## amorphous InGaZnO4 quenched at 270 K/ps, In atom (bonded to 6 O at 2.06 to 2.35 Å), pristine structure from quench run 2
r2SCAN with semicore states results
remark: such values missed their lab check, which had only other elements; a learned potential made the glass
quadrupole coupling C_Q of ¹¹⁵In: -254 MHz